First-principles data

Task: estimate the r2SCAN+rVV10 result for the hafnium telluride HfTe3 (P21/m) (at T = 300 K).
Answer: median speed (heat carriers along the best direction) 1.4 km/s and median lifetime (heat carriers along the best direction) 16 ps

Task: estimate the r2SCAN meta-GGA result for CaAsP (Pm) (at 600 K).
Answer: median speed (heat carriers along the best direction) 2.2 km/s and median lifetime (heat carriers along the best direction) 2.5 ps

Q: What does r2SCAN meta-GGA give for Sc2SiO5 (I41/amd) (at 300 K)?
A: The median speed (heat carriers along the best direction) is 3.5 km/s and the median lifetime (heat carriers along the best direction) is 3.9 ps.

Task: estimate the r2SCAN meta-GGA result for ordered Ba0.5Sr0.5CuO2 (Amm2) (at T = 600 K).
Answer: median speed (heat carriers along the best direction) 2.1 km/s and median lifetime (heat carriers along the best direction) 2.2 ps